{"compound": "gallium(III) arsenide", "system": "Wᵢ center, charge +3, spin 3/2, about Td symmetry, nucleus: As with 4 Ga at 2.44 to 2.45 Å, 8.52 Å from the atom with the most spin, mean of 12 alike", "method": "r2SCAN on HSE06 geometries", "remark": "the isotropic part lacks core polarization; in a test radical the isotropic part was over 25% off the all-electron value", "Fermi contact hyperfine constant of ⁷⁵As [MHz]": 1.11, "axial hyperfine interaction parameter b for ⁷⁵As (where A∥ = a + 2b) [MHz]": 0.30}